β-Bi2O3 was studied in DFT (PBEsol), where its ε∞ equals 6.72, its frequency of the lowest Γ-point optical mode equals 27 cm⁻¹, its highest zone-centre vibrational frequency including the LO shift equals 610 cm⁻¹, its negative-permittivity bandwidth in the 30–330 cm⁻¹ range equals 18 cm⁻¹ and its wavenumber of the lowest infrared-active vibration equals 53 cm⁻¹.
CaO2 [I4/mmm, no. 139] was studied in r2SCANh, where its ε∞ equals 3.07, its frequency of the lowest Γ-point optical mode equals -59 cm⁻¹ and its highest zone-centre vibrational frequency including the LO shift equals 954 cm⁻¹.
MgNiO2 [P4/mmm, no. 123] was studied in HSE06, on the structure from r2SCAN+U, where its ε∞ equals 4.08.
Measurements on MoO3 (Pnma) find an electronic permittivity of 5.7. Within r2SCAN meta-GGA, MoO3 [Pmc2_1, no. 26] is found to have an ε∞ of 5.28, a frequency of the lowest Γ-point optical mode of -27 cm⁻¹ and a highest zone-centre vibrational frequency including the LO shift of 1025 cm⁻¹.
Within HSE06, on the structure from r2SCAN+U, Cu2ZnTi2Ta2O12 [Pnnn, no. 48] is found to have an ε∞ of 5.38.
Measurements on Ga2O3 (C2/m) find an electronic permittivity of 3.7 (square of refractive index). κ-Ga2O3 was studied in r2SCAN meta-GGA, where its ε∞ equals 3.88, its frequency of the lowest Γ-point optical mode equals 78 cm⁻¹, its highest zone-centre vibrational frequency including the LO shift equals 778 cm⁻¹ and its mean polar phonon frequency equals 145 cm⁻¹.
Within r2SCANh, CuSiAsS [R3m, no. 160] is found to have an ε∞ of 9.14, a frequency of the lowest Γ-point optical mode of 79 cm⁻¹ and a highest zone-centre vibrational frequency including the LO shift of 594 cm⁻¹.
MgWO4 [C2/m, no. 12] was studied in r2SCANh, where its ε∞ equals 2.98, its frequency of the lowest Γ-point optical mode equals 34 cm⁻¹ and its highest zone-centre vibrational frequency including the LO shift equals 1049 cm⁻¹.
Experimentally, LiNbO3 (R3c) has an electronic permittivity of 4.5 (single crystal, at 1060 nm, square of refractive index at 1.06 um). Within r2SCANh, ilmenite LiNbO3 is found to have an ε∞ of 3.99, a frequency of the lowest Γ-point optical mode of 176 cm⁻¹ and a highest zone-centre vibrational frequency including the LO shift of 841 cm⁻¹.
Within r2SCAN meta-GGA, monoclinic AlNbO4 is found to have an ε∞ of 3.90, a frequency of the lowest Γ-point optical mode of 125 cm⁻¹, a highest zone-centre vibrational frequency including the LO shift of 1041 cm⁻¹, a wavenumber of the lowest infrared-active vibration of 222 cm⁻¹ and a static birefringence of 0.85.
Within r2SCAN meta-GGA, YSc(BO3)2 [R-3, no. 148] is found to have an ε∞ of 3.39, a frequency of the lowest Γ-point optical mode of 135 cm⁻¹ and a highest zone-centre vibrational frequency including the LO shift of 1380 cm⁻¹.
Na2CuTiO4 [P-1, no. 2] was studied in HSE06, on the structure from r2SCAN+U, where its ε∞ equals 3.95.
KBaTiNbO6 [Pm, no. 6] was studied in r2SCAN meta-GGA, where its ε∞ equals 5.12, its frequency of the lowest Γ-point optical mode equals 113 cm⁻¹, its highest zone-centre vibrational frequency including the LO shift equals 851 cm⁻¹ and its mean polar phonon frequency equals 210 cm⁻¹.
Si3P3H [Pnma, no. 62] was studied in r2SCAN meta-GGA, where its ε∞ equals 6.86, its frequency of the lowest Γ-point optical mode equals 40 cm⁻¹, its highest zone-centre vibrational frequency including the LO shift equals 2241 cm⁻¹ and its polar coupling factor 1/ε(∞) − 1/ε(0) equals 0.0195.
ScGaAs2 [Pmc2_1, no. 26] was studied in r2SCAN meta-GGA, where its ε∞ equals 10.33, its frequency of the lowest Γ-point optical mode equals 40 cm⁻¹, its highest zone-centre vibrational frequency including the LO shift equals 316 cm⁻¹ and its mean polar phonon frequency equals 186 cm⁻¹.
Within r2SCAN meta-GGA, Zr2TeO6 [P2_1/c, no. 14] is found to have an ε∞ of 4.98.